Computed values

* monoclinic HfO2 [P21/c], Rh on Hf's site, charge +1, spin 1, about C1 symmetry, nucleus: O with 1 Rh at 2.14 Å and 3 Hf at 2.17 to 2.37 Å, 2.14 Å from the atom with the most spin: DD-PBE0 on HSE06 geometries isotropic part of the ¹⁷O hyperfine tensor -2.83 MHz, electron–nuclear dipolar coupling constant T for ¹⁷O (A∥ = A_iso + 2T) -3.54 MHz, nuclear quadrupole coupling constant of ¹⁷O -4.54 MHz, Voronoi spin population of the atom 0.032 electrons